DFT results

- CsGeTe2 in P21/c: r2SCAN+rVV10 calculated density 4.56 g/cc, ΔE vs. competing phases 20 meV/atom, atomisation energy per atom 3.08 eV per atom